Task: estimate the r2SCAN+rVV10 result for NaAsF<sub>6</sub> (sodium hexafluoroarsenate) (#201).
Answer: static relative permittivity 3.3

Q: What does r2SCAN+rVV10 give for Rb2BiSbTe4 (R-3m)?
A: The static relative permittivity is 40.4.